ReGa3 (P42/mnm), (100) surface, 6.5 Å film / BEEF-vdW / density of states within about 0.2 eV of the Fermi level: 0.536 states/eV per atom
Mg3AuZn8 intermetallic (#160), Ga_Zn center (site 2 of 4), 12.5% Ga / LDA / density of states within about 0.4 eV of the Fermi level: 0.253 states/eV per atom